Calculated properties

crystal  case  method  result
indium arsenide InAs  Ni atom occupying an In lattice site  r2SCAN+rVV10  d_NN(Ni–As) at q = -1 2.37 angstrom; displacement of Ni from the lattice site in charge state -1 0.07 angstrom
zinc-blende BAs  Ni atom occupying a B lattice site  DD-RSH-CAM  d_NN(Ni–As) at q = +1 2.26 angstrom; displacement of Ni from the lattice site in charge state +1 0.14 angstrom; d_NN(Ni–As) at q = 0 2.23 angstrom; displacement of Ni from the lattice site in charge state 0 0.17 angstrom; d_NN(Ni–As) at q = -1 2.23 angstrom; displacement of Ni from the lattice site in charge state -1 0.16 angstrom